First-principles data

S8Ti3Zr [P2/m] / PBE+D3(BJ) / energy of formation -1.47 eV/atom